Calculated properties

PW6B95-D3(BJ)//ωB97X-D3(BJ) predicts that the gas-phase reaction MoH2Cp2 + HOSiH2OSiH2OH → MoH(OSiH2OSiH2OH)Cp2 + H2 (path: direct proton transfer from the second OH; second reactant: a molecular model of a pair of neighbouring silanols; surface modeled: silica) (remark: not checked against measurements) has an activation enthalpy at 298 K relative to the separated reactants on the singlet surface of 141.7 kJ/mol.

r²SCAN predicts that H diffusion along the Σ5 (001) twist grain boundary in bcc Mo (remark: this method missed its lab check) has a H interstitial migration barrier along [310] of 0.37 eV and a H interstitial migration barrier along [-130] of 0.37 eV.

optB86b-vdW on r2SCAN geometries gives vacancy-mediated migration of Mn in IrAl (Pm-3m, #221) (on Ir's site, paired with a vacancy of Ir) (remark: not checked against measurements; an upper bound; activation energies built on it missed their lab check) a migration barrier in all three dimensions of 4.39 eV and a highest saddle-point energy for solute jumps, relative to the most stable solute–vacancy pair of 3.06 eV.

optB86b-vdW on r2SCAN geometries predicts that vacancy-mediated migration of Ge in Ni3Si (Pm-3m, #221) (starting from Ge on Ni's site and a vacancy of Ni, whose lowest pair has Ge moved to Si's site) (remark: not checked against measurements; the host rearranges differently round the pair and the lone vacancy) has an Eb(solute–vacancy), with Eb > 0 for attraction of 0.33 eV.

rev-vdW-DF2 predicts that the band of the symmetric Cu-N stretch of N bonded to two C and two Cu (mixed with the motion of the slab's own bonds; one mode per cell) at the reacting site after the step SiMe3(NMe2) → SiMe3* + NMe2* on bare Cu(100) (1.0 nm² cell) (remark: the product may have lower forms) has a mean length of the bonds involved in the stretch of 2.007 Å.

LAK on r2SCAN geometries gives an O atom (bonded to 2 Ga and 2 Zn; 3.21 Å from the defect) at an O vacancy (charge 0; the missing O was bonded to 3 In and 1 Zn; nearest metals In at 1.9 Å, Zn at 1.9 Å, In at 2.1 Å, In at 3.2 Å and Zn at 3.5 Å) in amorphous indium gallium zinc oxide with an atomic ratio of In:Ga:Zn = 3:2:1 (remark: such values missed their lab check; a learned potential made the glass; it may ionize in a larger cell) a ¹⁷O quadrupole coupling constant (C_Q) of 2.89 MHz.

DD-r2SCAN predicts that interstitial O in monoclinic ZrO2 (P21/c) (net spin 0 μB at charge 0 and 1 μB at charge -1) (remark: one charge is never the lowest (negative U)) has an acceptor level (0/1-) above Ev of 3.19 eV and an acceptor level (0/1-) below Ec of 2.82 eV.

LAK with a full core hole on r2SCAN geometries gives an O atom (of a hydroxyl; neighbours In at 2.18 Å (which has 6 O), In at 2.23 Å (5 O), In at 2.32 Å (5 O); H at 0.998 Å; 1.0 Å from the defect) at interstitial H (charge +1; as a hydroxyl; nearest metals In at 2.6 Å, Ga at 2.7 Å, In at 2.7 Å, In at 2.9 Å and In at 3.0 Å) in amorphous indium gallium zinc oxide with an atomic ratio of In:Ga:Zn = 3:1:1 (remark: such values missed their lab check; a learned potential made the glass) an E_onset(with defect) − E_onset(without defect) for the same atom's O K-edge absorption of 2.12 eV and an O K-edge absorption centroid shift relative to the same atom without the defect of 0.95 eV.

ωB97M-V/C-PCM//B3LYP-D4 predicts that the oxidation of the Ge–Si bond in the SiGe cluster model Ge(SiH3)(OH)2-SiH3 by H2SO5 in aqueous solution (3 further explicit waters, etchant at 1 mol/L, its parts already together, multistep oxidation) (remark: this method missed its lab check) has a relative Gibbs energy of the pre-reactive complex (25 °C, separated reactants as zero) of 0.6 kJ/mol.

HSE06 gives a Ga atom occupying a Si lattice site in 3C-SiC (net spin 1 μB at charge 0 and 0 μB at charge -1) (remark: such values missed their lab check) an accepting-mode phonon energy ħΩ for charge state 0, along the 0/-1 configuration coordinate of 42 meV, a relaxation energy in charge state -1, from the equilibrium geometry of charge state 0 of 0.35 eV, a Huang–Rhys factor in charge state -1, starting from the geometry of charge state 0 of 5.3, an accepting-mode phonon energy ħΩ for charge state -1, along the 0/-1 configuration coordinate of 57 meV and a spectral width of the emission at T = 0 K (e⁻ capture, initial q = 0) of 0.39 eV.

HSE06 predicts that H interstitial in amorphous In-Ga-Zn-O (In:Ga:Zn = 2:2:1) (168-atom sample no. 8) (remark: a learned potential made the glass; the activation energy is too high, to judge by measurements) has a migration energy for long-range transport measured from the global-minimum site, charge state +1 of 1.05 eV.

PBEsol predicts that the band of the scissor of CH2 bonded to C and Ir (one mode per cell) at the reacting site after the step Ru(EtCp)2 → C14H17Ru* + H* (Ru(EtCp)2 dissociates at a C-H bond of an ethyl's CH3) on Ir(111) with a (2×2) O adlayer at quarter-monolayer coverage in fcc hollows (1.0 nm² cell) (remark: such values missed their lab check in r2SCAN+rVV10; the product may have lower forms) has a ν̃_harm of 1354 cm⁻¹.

LAK on r2SCAN geometries predicts that an O atom (neighbours In at 2.10 Å (which has 5 O), In at 2.14 Å (5 O), In at 2.19 Å (5 O), In at 2.21 Å (6 O); 3.18 Å from the defect) at an O vacancy holding one H (charge +1; as H on metal; the missing O was bonded to 2 In and 2 Zn; nearest metals Zn at 1.8 Å, Zn at 2.0 Å, In at 2.1 Å, In at 3.0 Å and In at 3.7 Å) in amorphous indium-zinc oxide (2:1 In:Zn) (remark: such values missed their lab check; a learned potential made the glass; includes a lasting rearrangement of the glass) has a ¹⁷O quadrupole coupling constant (C_Q) of 3.00 MHz and an electric field gradient asymmetry parameter of 0.54.

rev-vdW-DF2 predicts that atomic Br adsorbed on Si-terminated tetragonal WSi2(112) precovered with 14.5 Si per nm² (1.24 nm² cell) (remark: this method missed its lab check on clean surfaces; the search may have missed a lower arrangement of the layer) has an Ead (negative = bound) of -3.29 eV and an E_ads − E_ads(clean surface), positive if weaker of 0.00 eV.

LAK on r2SCAN geometries predicts that an O atom (bonded to 3 Ga at 1.89 to 1.98 Å) in amorphous indium-gallium oxide (1:1 In:Ga) (defect-free, quenched sample 7) (remark: such values missed their lab check; a learned potential made the glass) has a ¹⁷O quadrupole coupling constant (C_Q) of 5.62 MHz.

rev-vdW-DF2 gives SiH3N(CH3)2(ads) → N(CH3)2(ads) + SiH3(ads) on Si-terminated TiSi2(111) (C54 phase) precovered with 5.9×10¹⁴ I atoms/cm² (1.36 nm² cell) (remark: the layer has a lower arrangement that the search missed; the surface itself rearranges) a stretched N-Si bond length in the TS geometry (bond breaking) of 2.46 Å, an imaginary frequency of the transition state (magnitude, rigid slab) of 153 cm⁻¹, a net adsorbate charge at the transition state from Bader analysis of -0.94 e and a zero-point energy contribution to the forward activation barrier of 0.01 eV.

LAK ΔSCF on r2SCAN geometries gives an In atom (neighbours O at 2.11, 2.12, 2.21, 2.21, 2.27 and 2.32 Å; nearest metal Ga at 3.02 Å) in amorphous indium gallium zinc oxide with an atomic ratio of In:Ga:Zn = 1:3:6 (defect-free, quenched sample 6) (remark: not checked against measurements; a learned potential made the glass) an In 3d chemical shift in binding energy, referenced to the average of all In sites in the defect-free film of -0.26 eV.

rev-vdW-DF2//r2SCAN+rVV10 predicts that the etch reaction YF3(s) + 2 HCOOH(g) → YF(HCOO)2(g) + 2 HF(g) of bulk crystalline YF3 (Pnma) (remark: only r2SCAN+rVV10 has a lab check's verdict) has a ΔE_rxn per atom removed (overall reaction) of 3.64 eV.

r2SCAN with semicore states gives an In atom (bonded to 6 O at 2.12 to 2.33 Å) in amorphous indium-gallium oxide (2:1 In:Ga) (defect-free, quenched sample 4) (remark: such values missed their lab check, which had only other elements; a learned potential made the glass) a ¹¹⁵In nuclear quadrupole coupling constant (C_Q) of -138 MHz.

rev-vdW-DF2 gives the band of the wag of NH2 bonded to Hf and Si (the 3rd highest in wavenumber of 3 such; one mode per cell) at the reacting site before the step N-H* + N-HfCl3* → (N)2HfCl2* + HCl (earlier: HfCl4 binds at N-H and loses Cl as HCl) on β-Si3N4(0001) functionalized with NH2 at 6.0/nm² and NH at 6.0/nm² (1.5 nm² cell) (remark: such values missed their lab check in r2SCAN+rVV10; less sure, as it couples to atoms that were held) a ν̃_harm of 721 cm⁻¹.

PBEsol ΔSCF on r2SCAN+rVV10 geometries gives a C atom (bonded to 3 H and Ga; one of 3 alike) of intact adsorbed GaMe3 on bare anatase TiO2(101) (coverage 0.86 per nm²) (remark: not checked against measurements) a C 1s core-level shift (CLS) referenced to C with 3 H and one Ga as bonded neighbors in the free TMGa molecule of -1.29 eV.

LC-ωPBE-D3(BJ)/SMD//B3LYP-D4 gives the Ga-O cleavage reaction in the wet etch of Ga silicate by aqueous HF2⁻ (model cluster Ga(OH)2(H2O)-OSi(OH)3) (3 further explicit waters, etchant at 1 mol/L, a path on which the metal first binds the new group) (remark: this method missed its lab check; includes the metal's uptake of water; the metal may hold too few waters; forms with a further bridge, which can be much lower, were left out) a relative Gibbs energy of the pre-reactive complex (25 °C, separated reactants as zero) of -14.3 kJ/mol and a ΔG(TS3, H transfer) vs. separated reactants at 25 °C of -7.7 kJ/mol.

ωB97M-V/SMD//B3LYP-D4 with no outer waters gives the water-solvated [TiCl3(H2O)3] complex (octahedral, doublet) an IAO partial charge of Ti of 1.17 e, an average intrinsic atomic orbital (IAO) charge per Cl ligand of -0.57 e, a mean net charge per inner-sphere water molecule in the intrinsic atomic orbital basis of 0.18 e, a charge of the most positive hydrogen atom in the intrinsic atomic orbital basis of 0.440 e and a net spin population (α − β) on Ti of 0.97.

DD-PBE0 on HSE06 geometries predicts that F on O's site next to Lu on Hf's site in monoclinic HfO2 (P21/c) (charge -1, spin 1/2, on the O site with 3 Hf at a mean 2.08 Å, about C1 symmetry) has a total spin population on the F atoms of 0.01 electrons, a total spin population on the Hf atoms of 0.63 electrons, a total spin population on the Lu atoms of 0.00 electrons and a total spin population on the O atoms of 0.36 electrons.